{"formula": "CaSi2", "sg": "R-3m", "case": "0.2 at.% excess Ca", "xc": "r2SCAN + transition-state theory with r2SCAN vibrations", "remark": "this method missed its lab check on diffusion in compounds; a lower path may exist", "in-plane (basal) D_0 for net mass transport of Ca, non-tracer [cm²/s]": 7e-05, "activation volume for net-transport (non-tracer) diffusion of Ca in the basal plane [atomic volumes]": -0.08}